Task: estimate the transition-state theory on optB88-vdW//r2SCAN+rVV10 result for MoO2Cl2 adsorbed on a full inhibitor layer of pyridine (bound by pyridine → C5H4N* + ½ H2; 4.7 per nm²) on clean (110) surface of tungsten (lateral cell area 1.48 nm², under 10 Pa of gas) (remark: not checked against measurements; it binds more strongly between the inhibitors; the adsorbed precursor is ionized, so this holds only at about one per cell; with estimated vibrations).
Answer: log10 of the equilibrium fractional coverage by the intact molecule at 400 °C, ignoring reactions -5.6

Q: What does transition-state theory on rev-vdW-DF2//r2SCAN+rVV10 give for tricarbonyl(trimethylenemethane)ruthenium adsorbed on a full inhibitor layer of tris(dimethylamino)(methyl)silane (bound by SiMe(NMe2)3 + H* → SiC5H15N2* + C2H7N; 0.7 per nm²) on SiOCH model surface of methylated a-SiO2 (2.8 Si-CH3/nm², 1.4 OH/nm²) (lateral cell area 1.45 nm², under 10 Pa of gas) (remark: not checked against measurements; one patch of a glass that a learned potential made; the slab may have a lower form; with estimated vibrations)?
A: The log10 of the equilibrium fractional coverage by the intact molecule at 250 °C, ignoring reactions is -9.7.